Compound; Space group; System; Functional; Remark; Result
Ir3Ru2NiBa3As6; F222, orthorhombic; under biaxial strain of +2.4% in the (100) plane; r²SCAN; -; "N(E) within ~0.4 eV of E_F 0.574 states/eV per atom; elastic strain energy 11.33 meV/atom; ⟨σ_∥⟩ (tension positive) 3.308 GPa"
ordered Ag2In0.5Ga0.5; Cmcm, orthorhombic; under biaxial strain of -1% in the (100) plane; r²SCAN; -; "N(E) within ~0.4 eV of E_F 0.220 states/eV per atom; elastic strain energy 1.883 meV/atom; ⟨σ_∥⟩ (tension positive) -1.762 GPa"
ordered PtGe0.5Sn0.5; Amm2, orthorhombic; -; GGA-PBEsol; -; "N(E) within ~0.4 eV of E_F 0.415 states/eV per atom; configurational energy (Pmmn ordering taken as zero) 34.28 meV/atom"
PtNi2IrSc2; C2/c, monoclinic; -; BEEF-vdW; -; N(E) within ~0.4 eV of E_F 0.866 states/eV per atom
CuPbSrO2F2; Cmcm, orthorhombic; -; LDA+U; -; N(E) within ~0.4 eV of E_F 0.257 states/eV per atom
IrGa6TeSe; P-62m, hexagonal; -; LDA; doubtful; N(E) within ~0.4 eV of E_F 0.324 states/eV per atom
TaW3S8; P-6m2, hexagonal; -; SG4; -; N(E) within ~0.4 eV of E_F 0.186 states/eV per atom
MnBPb; P21/m, monoclinic; ferromagnetic alignment; optB86b-vdW+SOC; -; "N(E) within ~0.4 eV of E_F 0.693 states/eV per atom; largest single-site spin moment (m_max) 2.240 Bohr magnetons; magnitude of the largest atomic orbital magnetic moment 0.020 Bohr magnetons"
MoReTaZrS8; Pmm2, orthorhombic; -; rVV10; -; N(E) within ~0.4 eV of E_F 0.410 states/eV per atom
AlNi2Cr; Pm-3m, cubic; -; r²SCAN; not the ground state; "N(E) within ~0.4 eV of E_F 0.750 states/eV per atom; electron spin polarization in an energy window around E_F 13.53 %; largest single-site spin moment (m_max) 3.038 Bohr magnetons"
Pt2V2S6TeSe; P1, triclinic; -; r²SCAN; -; "N(E) within ~0.4 eV of E_F 0.243 states/eV per atom; electron spin polarization in an energy window around E_F 55.34 %; largest single-site spin moment (m_max) 1.226 Bohr magnetons"
CoFeCr6B4; Amm2, orthorhombic; under biaxial strain of +0.8% in the (001) plane; N12; -; N(E) within ~0.4 eV of E_F 0.824 states/eV per atom
Ga2Co3Ge; Cmmm, orthorhombic; ISPIN = 1; BEEF-vdW; -; N(E) within ~0.4 eV of E_F 0.740 states/eV per atom
HfNi6Ge6; P6/mmm; -; r²SCAN; -; N(E) within ~0.4 eV of E_F 0.550 states/eV per atom
NiMgO2; P4/mmm, tetragonal; -; TM; -; "N(E) within ~0.4 eV of E_F 0.099 states/eV per atom; electron spin polarization in an energy window around E_F 7.13 %; largest single-site spin moment (m_max) 1.664 Bohr magnetons"
Ge10SiC; Cm; at 1 GPa; r2SCAN+SOC; -; N(E) within ~0.4 eV of E_F 0.079 states/eV per atom